First-principles data

h-BN-like ZnO with 4.17% Al and 2.08% compensating vacancies on the cation sublattice, constrained to be planar, stress-free, one quasi-random Zn45Al2O48 cell; r2SCAN+rVV10 (remark: not checked against measurements); E − Ewz: 93.3 meV per formula unit
layered hexagonal AlN alloyed with Mg and Sn (25% and 25% of the cation sublattice, respectively), flat layers imposed, stress-free, one quasi-random Al24Mg12Sn12N48 cell; HSE06 on r2SCAN+rVV10 geometries (remark: not checked against measurements); E − Ewz: 208.4 meV per formula unit
zinc blende Al0.75Sc0.25N co-doped with 8.33% Zn and 8.33% Ti on the cation sites, stress-free, one quasi-random Al28Sc12Ti4Zn4N48 cell; HSE06 on r2SCAN+rVV10 geometries (remark: not checked against measurements); E − Ewz: 102.8 meV per formula unit
zinc blende AlN co-doped with 25% Be and 25% Si on the cation sites, stress-free, one quasi-random Al24Be12Si12N48 cell; DFT-LDA (remark: not checked against measurements); E − Ewz: 12.3 meV per formula unit
zinc blende ZnO doped with In on 8.33% of cation sites, charge-compensated by cation vacancies on 4.17% of cation sites, stress-free, one quasi-random Zn42In4O48 cell; DFT (r2SCAN) (remark: not checked against measurements); E − Ewz: 15.4 meV per formula unit
rock salt GaN with Be on 8.33% of the cation sites and Si on 8.33% of the cation sites, stress-free, one quasi-random Ga40Be4Si4N48 cell; DFT-LDA (remark: the same calculation in r2SCAN+rVV10 missed its lab check); E − Ewz: 844.8 meV per formula unit
layered hexagonal AlN alloyed with Be and Sn (12.5% and 12.5% of the cation sublattice, respectively), flat layers imposed, stress-free, one quasi-random Al36Be6Sn6N48 cell; DFT (r2SCAN) (remark: not checked against measurements); E − Ewz: 282.3 meV per formula unit
rock salt-type GaN:Zn,Ge (12.5% Zn, 12.5% Ge, relative to all cations), stress-free, one quasi-random Ga36Zn6Ge6N48 cell; HSE06 on r2SCAN+rVV10 geometries (remark: the same calculation in r2SCAN+rVV10 missed its lab check); E − Ewz: 874.8 meV per formula unit
layered hexagonal AlN alloyed with Ca and Sn (25% and 25% of the cation sublattice, respectively), flat layers imposed, stress-free, one quasi-random Al24Ca12Sn12N48 cell; DFT (PBEsol) (remark: not checked against measurements); E − Ewz: 172.3 meV per formula unit
La-doped rocksalt Zn0.67Mg0.33O with La on 12.5% of cation sites and charge-compensating cation vacancies on 6.25%, stress-free, one quasi-random Zn23Mg16La6O48 cell; r2SCAN+rVV10 (remark: this method missed its lab check); E − Ewz: 28.7 meV per formula unit
h-BN-like Zn0.67Mg0.33O with 8.33% La and 4.17% compensating vacancies on the cation sublattice, constrained to be planar, stress-free, one quasi-random Zn26Mg16La4O48 cell; DFT-LDA (remark: not checked against measurements); E − Ewz: 73.3 meV per formula unit
zinc blende GaN with Sr on 12.5% of the cation sites and Hf on 12.5% of the cation sites, stress-free, one quasi-random Ga36Sr6Hf6N48 cell; HSE06 on r2SCAN+rVV10 geometries (remark: not checked against measurements; sensitive to the k-mesh or electronic state); E − Ewz: 46.2 meV per formula unit
rock salt AlN with Mg on 6.25% of the cation sites and compensating vacancies on 2.08% of the N sites, stress-free, one quasi-random Al45Mg3N47 cell; DFT-LDA (remark: the same calculation in r2SCAN+rVV10 missed its lab check); E − Ewz: 129.6 meV per formula unit
layered hexagonal AlN alloyed with Sr and Ge (8.33% and 8.33% of the cation sublattice, respectively), flat layers imposed, stress-free, one quasi-random Al40Sr4Ge4N48 cell; DFT (PBEsol) (remark: not checked against measurements); E − Ewz: 272.4 meV per formula unit
zinc blende ZnO with S on 2.08% of the anion sites, stress-free, Zn48O47S cell; DFT-LDA (remark: not checked against measurements); E − Ewz: 12.0 meV per formula unit
layered hexagonal (held flat) ZnO with La on 4.17% of the cation sites and compensating vacancies on 2.08% of the cation sites, stress-free, one quasi-random Zn45La2O48 cell; DFT-LDA (remark: not checked against measurements); E − Ewz: 129.2 meV per formula unit
BeO:Zn (50 cat%), layered hexagonal structure with the layers fixed flat, stress-free, one quasi-random Be24Zn24O48 cell; DFT-LDA (remark: not checked against measurements); E − Ewz: 262.6 meV per formula unit
layered hexagonal AlN alloyed with Zn and Ge (8.33% and 8.33% of the cation sublattice, respectively), flat layers imposed, stress-free, one quasi-random Al40Zn4Ge4N48 cell; r2SCAN+rVV10 (remark: not checked against measurements); E − Ewz: 269.2 meV per formula unit
Sc-doped rocksalt ZnO with Sc on 8.33% of cation sites and charge-compensating cation vacancies on 4.17%, stress-free, one quasi-random Zn42Sc4O48 cell; DFT (PBEsol) (remark: the same calculation in r2SCAN+rVV10 missed its lab check); E − Ewz: 125.5 meV per formula unit
layered hexagonal (held flat) GaN with Li on 12.5% of the cation sites and Hf on 25% of the cation sites, stress-free, one quasi-random Ga30Hf12Li6N48 cell; DFT (PBEsol) (remark: not checked against measurements); E − Ewz: 131.7 meV per formula unit
ZB BeO containing 50% magnesium (cation basis), stress-free, one quasi-random Be24Mg24O48 cell; DFT (r2SCAN) (remark: not checked against measurements); E − Ewz: 75.8 meV per formula unit
zincblende Al0.75Sc0.25N with 2.08% of the anion sites occupied by As, stress-free, one quasi-random Al36Sc12N47As cell; DFT (PBEsol) (remark: not checked against measurements); E − Ewz: 94.9 meV per formula unit
h-BN-like Zn0.67Mg0.33O with 4.17% Ga and 2.08% compensating vacancies on the cation sublattice, constrained to be planar, stress-free, one quasi-random Zn29Mg16Ga2O48 cell; DFT-LDA (remark: not checked against measurements); E − Ewz: 31.0 meV per formula unit
ZB GaN containing 25% chromium (cation basis), stress-free, one quasi-random Ga36Cr12N48 cell; DFT (r2SCAN) (remark: not checked against measurements; a structure has almost no gap, so the k-mesh may be too coarse); E − Ewz: -4.8 meV per formula unit
rock salt GaN with Be on 8.33% of the cation sites and Ge on 8.33% of the cation sites, stress-free, one quasi-random Ga40Be4Ge4N48 cell; DFT-LDA (remark: the same calculation in r2SCAN+rVV10 missed its lab check); E − Ewz: 850.2 meV per formula unit